{"formula": "N2S3Cl2", "sg": "P2_1", "xc": "HSE06+D3", "volume [Å^3/atom]": 22.2}
{"formula": "Re2S3Se", "sg": "P-1", "xc": "rev-vdW-DF2", "volume [Å^3/atom]": 19.1}